## a free-standing (011) film of 8 cation layers cut from monoclinic (P21/c) Hf0.5Zr0.5O2, Hf and Zr in alternate planes, with 3 × (O replaced by 2 F) on each face per 38 Å² cell
r2SCAN+rVV10 results
remark: not checked against measurements
out-of-plane distance between metal-ion layers 1 and 2, numbered from each free surface and averaged over the two: 1.606 Å
out-of-plane distance between metal-ion layers 2 and 3, numbered from each free surface and averaged over the two: 2.083 Å
out-of-plane distance between metal-ion layers 3 and 4, numbered from each free surface and averaged over the two: 1.625 Å
out-of-plane distance between metal-ion layers 4 and 5, numbered from each free surface and averaged over the two: 2.075 Å